DFT results

crystal	space group	system	method	remark	energy of formation [eV]
Hf3NbC2Si2	P3m1	neutral Hf-on-Nb antisite, 32-atom cell, from the pure elements	r²SCAN	-	-0.54
FeMn2Ge3	No. 65	neutral germanium vacancy (VGe) (site 1 of 2), 36-atom cell, from the pure elements	r²SCAN+rVV10	-	2.54
V9Ti4	No. 166	neutral vanadium vacancy (Vac(V)) (14-fold site), 52-atom cell, Ti-rich	HSE06	doubtful: it includes the strain energy of another functional's geometry	1.44
CoRu3Sc2	No. 166	neutral cobalt vacancy (VCo), 24-atom cell, from the pure elements	PBEsol	-	1.70
GaIn5P4As2	No. 156	neutral interstitial hydrogen atom (H(i)), 36-atom cell, from the pure elements	MACE-MPA-0 (machine-learned potential)	-	0.89
In2NbTa2S6	No. 5	neutral native sulfur interstitial (S(i)), 33-atom cell, from the pure elements	optB88-vdW	doubtful: it includes the strain energy of another functional's geometry	0.68
V2PtSe6	No. 12	neutral selenium vacancy (Vac(Se)) (next to 3 V), 27-atom cell, from the pure elements	vdW-DF-cx	doubtful: it includes the strain energy of another functional's geometry	2.06
MnHgF6	No. 148	neutral mercury vacancy (VHg), 32-atom cell, from the pure elements	r²SCAN+rVV10	-	6.11
Ni4ScMg3	No. 123	neutral scandium vacancy (VSc), 32-atom cell, from the pure elements	MS-B86bl	doubtful: it includes the strain energy of another functional's geometry	3.24
La3SeO3	R-3	neutral La interstitial, 28-atom cell, from the pure elements	PBEsol	doubtful: the cell isn't fully relaxed	3.81
MnHf4	No. 87	neutral interstitial carbon atom (C(i)), 25-atom cell, Hf-rich	WC	doubtful: it includes the strain energy of another functional's geometry	-1.75
ordered ScSe0.8S0.2	No. 87	neutral scandium antisite on the selenium site (ScSe), 30-atom cell, from the pure elements	HSE06	doubtful: it includes the strain energy of another functional's geometry	6.45